Computed values

Compound, Symmetry, Method, Electron mass (at 16° from [01−1]) [m_e], Electron mass (at 9° from [111]) [m_e], Electron mass (at 21° from the normal to the bc plane) [m_e]
Li2AgPdF6, "P1, #1", r2SCAN, 3.0, 4.5, 19